First-principles data

Crystal, Functional, Remark, Result
Ge9Se84Te7 glass, r2SCAN meta-GGA, a learned potential made the glass, static relative permittivity 9.37
amorphous La49Hf30Y21 oxynitride with 25% N, r2SCAN with HSE06's shift, a learned potential made the glass, calculated Tauc gap 3.41 eV; refractive index at 633 nm 2.233
amorphous In69Zn15Ga8Sn8 oxide, r2SCAN with HSE06's shift, a learned potential made the glass, refractive index at 633 nm 2.125
Ta0.52Ba0.19Ga0.17Ge0.12O1.985 glass, r2SCAN meta-GGA, a learned potential made the glass, static relative permittivity 14.8
Si0.65Mg0.28La0.07O1.685 glass, r2SCAN meta-GGA, a learned potential made the glass, static relative permittivity 6.38
As30Ge24S26Se20 glass, r2SCAN with HSE06's shift, "a learned potential made the glass; this method failed a lab check: Tauc gap, between like materials", calculated Tauc gap 1.39 eV
In0.59Hf0.24Si0.17O1.705 glass, r2SCAN meta-GGA, a learned potential made the glass, static relative permittivity 14.1
amorphous Zn50Hf28Ga22 oxide, r2SCAN+rVV10, a learned potential made the glass, density 6.893 g cm⁻³; Young's modulus 117 GPa; average cation coordination 4.88; avg. bond length 2.006 Å; energy of formation -2.42 eV atom⁻¹
amorphous Al85Hf15 oxide, r2SCAN with HSE06's shift, a learned potential made the glass, calculated Tauc gap 5.97 eV; refractive index at 633 nm 1.770
Al0.77Hf0.23OxNy glass (N/(N+O) = 0.05), r2SCAN with HSE06's shift, a learned potential made the glass, calculated Tauc gap 5.39 eV; refractive index at 633 nm 1.836
glassy B31Co13Fe46Hf10, r2SCAN meta-GGA, a learned potential made the glass, density 8.586 g cm⁻³; mean coordination number ⟨r⟩ 11.8; avg. bond length 2.450 Å; energy of formation -0.102 eV atom⁻¹
Sc0.29Hf0.27La0.27Al0.17O1.635 glass, r2SCAN meta-GGA, a learned potential made the glass, static relative permittivity 20.8
Ge27Sb10Se22Te41 glass, r2SCAN with HSE06's shift, "a learned potential made the glass; this method failed a lab check: Tauc gap, between like materials", calculated Tauc gap 0.753 eV
amorphous Zn56In39Ga5 oxide, r2SCAN+rVV10, a learned potential made the glass, density 6.271 g cm⁻³; Young's modulus 109 GPa; average cation coordination 4.77; avg. bond length 2.064 Å; energy of formation -1.67 eV atom⁻¹
Hf0.92Zr0.08O2 glass, r2SCAN+rVV10, a learned potential made the glass, density 9.168 g cm⁻³; Young's modulus 145 GPa; average cation coordination 6.42; avg. bond length 2.104 Å; energy of formation -3.72 eV atom⁻¹
amorphous Hf30Zr30Ta28Ti12 oxide, r2SCAN+rVV10, a learned potential made the glass, density 7.084 g cm⁻³; Young's modulus 117 GPa; average cation coordination 6.06; avg. bond length 2.058 Å; energy of formation -3.43 eV atom⁻¹
Ta0.45Zr0.36Ti0.19O2.225 glass, r2SCAN meta-GGA, a learned potential made the glass, static relative permittivity 22.5
Hf0.54Zr0.2Y0.15Si0.11OxNy glass (N/(N+O) = 0.35), r2SCAN meta-GGA, a learned potential made the glass, static relative permittivity 21.4
amorphous B53Mg47 oxynitride with 29% N, r2SCAN+rVV10, a learned potential made the glass, avg. bond length 1.790 Å; energy of formation -2.20 eV atom⁻¹
Ge39Sb19Se20Te22 glass, r2SCAN+rVV10, a learned potential made the glass, density 5.380 g cm⁻³; Young's modulus 30.5 GPa; mean coordination number ⟨r⟩ 3.02; avg. bond length 2.635 Å; energy of formation 0.00555 eV atom⁻¹
Si0.75Ti0.25O2 glass, r2SCAN+rVV10, a learned potential made the glass, density 2.436 g cm⁻³; Young's modulus 63.3 GPa; average cation coordination 4.12; avg. bond length 1.676 Å; energy of formation -3.03 eV atom⁻¹
Nb0.61Si0.29Te0.1O2.305 glass, r2SCAN+rVV10, a learned potential made the glass, density 3.748 g cm⁻³; Young's modulus 58.2 GPa; average cation coordination 4.81; avg. bond length 1.863 Å; energy of formation -2.69 eV atom⁻¹
Si0.5Na0.26B0.24O1.49 glass, r2SCAN+rVV10, a learned potential made the glass, avg. bond length 1.841 Å; energy of formation -2.73 eV atom⁻¹
Hf-Al-O glass (cation ratio Hf:Al = 52:48), r2SCAN with HSE06's shift, a learned potential made the glass, calculated Tauc gap 5.87 eV; refractive index at 633 nm 1.926